Calculated properties

According to r2SCAN meta-GGA, lithium beryllium silicate (space group No. 20) (calculated at 300 K) has a cubic anharmonic force as a percentage of the harmonic force at classical thermal displacements of 15, a percentage share of four-phonon interactions in the scattering of heat-conducting phonons of 5 and a percentage contribution of tunneling to thermal conductivity of 4.
At the r2SCAN with spin–orbit coupling level, electrons in CsYCdSe3 (space group Cmcm) shows a maximum PF/τ at 300 K of 9.6 ×10¹⁰ W/(m K² s), a maximum PF/τ at 600 K of 26 ×10¹⁰ W/(m K² s) and a maximum PF/τ at 900 K of 41 ×10¹⁰ W/(m K² s).